Simulation summary

r2SCAN meta-GGA run on amorphous indium zinc oxide with an atomic In:Zn ratio of 2:1, In atom (bonded to 5 O; to 6 O without the defect; 2.06 Å from the defect) at an O vacancy (charge 0; the missing O was bonded to 3 In; nearest metals In at 1.6 Å, In at 2.0 Å, In at 2.1 Å, Zn at 3.6 Å and Zn at 3.6 Å) (remark: not checked against measurements; a learned potential made the glass; with the core hole its sign may differ) finished: initial-state In 1s core-level binding energy shift relative to the In average in the defect-free film = 0.57 eV, initial-state In 1s core-level binding energy shift relative to the same atom in the defect-free structure = 0.47 eV